First-principles data

CCSD(T)//ωB97X-D3(BJ) gives the gas-phase dissociative electron attachment e⁻ + SnH3Me → SnH3 + CH3⁻ (remark: not checked against measurements) a thermochemical reaction threshold ΔE(0 K) of 2.87 eV. r²SCAN molecular dynamics gives one impact of a neutral 25 eV Ar atom on uncovered W(110) substrate (normally incident, aimed 1.57 Å from one top-layer W atom and 1.69 Å from another, substrate temperature 0 K, depths relative to the highest substrate atom, negative above it) (remark: one trajectory, not a mean) a projectile depth at 35 fs of -0.64 Å, a projectile depth at 61.9 fs of -0.63 Å, a projectile depth at 78.2 fs of -1.30 Å, a projectile depth at 91.7 fs of -1.95 Å, a projectile depth at 117.5 fs of -3.24 Å and a projectile depth at 130.5 fs of -3.89 Å. PBEsol + Boltzmann transport predicts that Cu2 La1 (#191) (remark: the same calculation in r2SCAN missed its lab check) has a phonon-limited electrical resistivity along a at 295 K of 15.0 μΩ cm, a ρph along the c axis at 295 K of 26.0 μΩ cm and a directionally averaged electron-phonon resistivity at 295 K of 17.5 μΩ cm. LDA on r²SCAN geometries gives 1/3[-12-10](10-10) slip in Os (#194) (remark: not checked against measurements; the true top may lie between two points) a γ_usf, relaxed parallel as well as perpendicular to the slip plane of 1558 mJ/m². RPBE//r²SCAN+rVV10 gives the etch step *Ti + *F → TiF(g) (the Ti is an adatom, and takes F from the terrace) on Ti(0001) with 0.8 F per nm² on its terrace (1.19 nm² cell) (remark: not checked against measurements; its electronic state is in doubt; r2SCAN+rVV10's magnetism here may be an artefact) a surface reaction energy before product desorption of 0.26 eV. r²SCAN+rVV10 predicts that the reaction Si-H* + Mo(PhEt)2 → Si-Mo(PhEt)(PhEt·H)* (Mo(PhEt)2 = bis(ethylbenzene)molybdenum) on H/Si(100)-(2×1) at one H per dimer atom (1.18 nm² periodic slab model) (remark: this method missed its lab check on barriers; a lower path may exist; a structure isn't fully relaxed; crowded by its periodic images; the saddle may be that of another motion) has a TS energy relative to separated reactants of 0.75 eV. rev-vdW-DF2 predicts that Sc2C3 (I-43d) (remark: not checked against measurements; has imaginary modes) has a formation enthalpy at 298 K including harmonic vibrational contributions of -0.420 eV per atom. r²SCAN+rVV10 predicts that vacancy-compensated Hf-doped zinc-blende Al0.75Sc0.25N (Hf on 6.25% and vacancies on 2.08% of cation sites) (zero external stress, random alloy modelled by one Al32Sc12Hf3N48 SQS) has a V per cation of 23.28 Å3. r²SCAN+rVV10 predicts that the reaction Si-C + NH3 → Si-NH2 + H-C of one molecule with one Si-C bond in amorphous SiCN:H dielectric whose H atomic fraction is 21% (represented by Si46N32C26H28) (at one 1.91 Å bond picked for a low product, with the attacked Si bonded to 2 N and 2 C, and the leaving C to 1 H and 3 Si at angles of 84°, 114° and 122° to the bond, at the transition state) (remark: the glass is a bond-switching model) has a net Bader charge of the silicon atom under attack of 2.98 e, a Bader charge on the leaving C atom of -1.97 e, a QTAIM charge of the molecule's N atom of -1.54 e and an atoms-in-molecules (AIM) net charge of the transferred hydrogen of 0.49 e. transition-state theory on r²SCAN+rVV10 predicts that the reaction O-H* + Mo(NMe2)4 → O-Mo(NMe2)3* + HNMe2 (Mo(NMe2)4 = tetrakis(dimethylamido)molybdenum) on wurtzite CoO(0001) with 5.7 bridging OH per nm² (a model of cobalt's native oxide) (1.40 nm² cell, gas at 10 Pa) (remark: this method missed its lab check on sticking probabilities; a spin crossing wasn't calculated) has a decadic logarithm of the reverse reaction rate constant, k in s⁻¹, at 250 °C of 5.8 and a log10 of the reaction probability at 250 °C of 0.0. RPBE gives Mn at the coincidence interface of Cu(111) with β-Si3N4(0001) (one solute atom per 0.50 nm², matched at 9:1 surface cells, rotated by 0°, Si3N4 strained by -0.3% and -0.3%) (remark: the same calculation in r2SCAN missed its lab check; an idealized interface, with no sites tried inside the Si3N4; the conductor would break within itself first; the fracture surfaces are metastable) a change in ideal work of separation per segregant atom, Rice-Wang thermodynamic model, segregant on the Cu fracture surface (negative if embrittling) of 0.56 eV. rev-vdW-DF2 predicts that H adatom on Ru(0001) precovered with 1.3 C6H6 per nm² (periodic surface cell of 1.59 square nanometres) has a Bader charge on the adsorbate (net) of -0.27 e, a work function shift upon adsorption of -0.04 eV and a harmonic ν_max of the adsorbate of 1101 cm^-1. a mean-field microkinetic model on optB88-vdW//rev-vdW-DF2 (worse than guessing on published processes) gives thermal ALD of RhSi on Si-terminated MnP-type RhSi(011) (axes b < a < c) from Rh(CH2CHCH2)(CO)2, then SiH4, then H2 (doses: 10 Pa for 2 s then 100 Pa for 10 s then 100 Pa for 10 s, with 5 s purges) (remark: this model missed its lab check; growth from the precursor alone may be false; the model has no sink for the precursor's carbon, so any that stays limits growth; self-limited growth) a net number of Rh atoms deposited per unit area per cycle at 200 °C of 2.9 atoms/nm², a net number of Si atoms deposited per unit area per cycle at 200 °C of 3.9 atoms/nm², a net number of Rh atoms deposited per unit area per cycle at 300 °C of 13 atoms/nm² and a net number of Si atoms deposited per unit area per cycle at 300 °C of 17 atoms/nm². LAK + Landauer transport gives the fcc Cu(111) / 1 atomic plane of bcc W(110) / fcc Cu(111) junction (listed from the bottom up, matched at 9:7:9 surface cells, strained by up to 1.7%, each crystal's close-packed rows turned from the last one's by 7° then 7°, the two leads aligned) (remark: the same calculation in r2SCAN missed its lab check on sharp joins of pure metals; an idealized interface) a specific resistance (resistance × area) of 0.842 fΩ m², a mean reflection coefficient for electrons of 48.4 % and a specific Landauer conductance (per unit area) of 0.5748 ×10¹⁵ S/m². r²SCAN+rVV10 predicts that tricarbonyl(1,3-cyclohexadiene)ruthenium adsorbed on TiN(111), with a full layer of NH in the places of the next N (coverage 1.08 × 10¹⁴ cm⁻², molecular state) (remark: an idealized termination) has a shortest nonbonded distance from O of the adsorbed species to H of the substrate surface of 2.32 Å. r²SCAN+rVV10 predicts that the etch step *NbO + *Cl → NbOCl(g) (the Nb is an adatom, and takes Cl from the terrace) on Nb(110) with 4.9 Cl per nm² on its terrace (1.23 nm² cell) (remark: the saddle may be that of another motion) has a zero-point energy correction to the barrier height of -0.01 eV. ωB97X-D3(BJ) gives gaseous ScCl3(CO)⁻ (doublet, anion of: carbonyltrichloroscandium) a maximum bond angle θ(Cl-Sc-Cl) of 118 deg. PBEsol predicts that Ruddlesden-Popper Sr4Hf3O10 (stress-free, space group P21/c, the ideal Ruddlesden-Popper cell's axes a ≤ b, single domain at 0 K and fixed strain) (remark: the Ruddlesden-Popper cell can't hold tilts that may lower it) has a static κ along the a axis of 29.3, a zero-frequency dielectric constant for E ∥ b of 29.3 and a static permittivity parallel to the c axis of 20.1. r²SCAN+rVV10 predicts that the band of the twist of SiH2 bonded to I and O (mixed with the rock of SiH2 bonded to I and O; one mode per cell) at the reacting site after the step O-H* + SiH2I2 → O-SiH2I* + HI on α-cristobalite SiO2(101) with a single-silanol density of 4.9 nm⁻² (slab model with a cell area of 1.6 nm²) (remark: such values missed their lab check in r2SCAN+rVV10; the product may have lower forms) has a band position (harmonic approximation) of 735 cm^-1 and a vibrational wavenumber in the harmonic approximation with hydrogen exchanged for deuterium of 546 cm^-1. PBEsol ΔSCF on r²SCAN+rVV10 geometries predicts that a C atom (bonded to 3 H and Si; one of 3 alike) of intact adsorbed SiHMe3 on bare, unpassivated amorphous InGaZnO4 (adsorption density 0.86 nm⁻²) (remark: not checked against measurements; one small patch, and a learned potential made the glass; at best metastable, as a reacted form is lower) has a core-level C 1s binding-energy shift (relative to C bonded to 3 H and Si in gaseous SiHMe3) of 0.05 eV. HSE06 predicts that F on C's site in 4H-SiC (P63mc) (4H polytype, hexagonal (h) C site, neutral, 1 unpaired electron, F relaxed off the site) (remark: from a small supercell, whose images affect the defect strongly) has a shortest F–Si distance among the neighbors of F and of its initial site of 1.67 Å, a distance r(F–Si) to the 2nd nearest of the Si atoms adjacent to F or to its site before relaxation of 2.16 Å and a d(F–Si) for the 3rd–4th closest Si atoms among the neighbours of F and of its original site of 2.44 Å. TASK predicts that an H atom in an interstitial position near the boundary between monoclinic HfO2(001) and amorphous SiO2 (amorphous SiO2 layer, 0.9 Å away from interface 1, bonded to 1 oxygen when the charge is +1 and to 1 silicon when it is -1) (remark: one site in one model; shallow levels aren't counted) has a most stable charge state for EF at the valence band maximum of monoclinic HfO2 of 1 e and a q_stable (EF at CBM of m-HfO2) of -1 e. scalar-relativistic ωB97M-V gives a pair of neutral V and Au atoms in vacuum (lowest electronic state found, relative to the separated-atom limit) (remark: not checked against measurements) an interaction energy ΔE_int at 1.3 Å of 39.58 eV, an interaction energy ΔE_int at 1.4 Å of 25.34 eV, an interaction energy ΔE_int at 1.5 Å of 16.12 eV, an interaction energy ΔE_int at 1.6 Å of 9.906 eV, an interaction energy ΔE_int at 1.8 Å of 2.912 eV and an interaction energy ΔE_int at 2 Å of -0.260 eV. transition-state theory on r²SCAN+rVV10 predicts that a single Cu adatom at a close-packed step on vicinal Ir(100) (remark: this method missed its lab check on barriers) has a hopping rate per path for step descent at 25 °C of 0.00020 s⁻¹, a hopping rate per path for step descent at 100 °C of 0.37 s⁻¹, a hopping rate per path for step descent at 250 °C of 2000 s⁻¹ and a hopping rate per path for step descent at 400 °C of 230000 s⁻¹.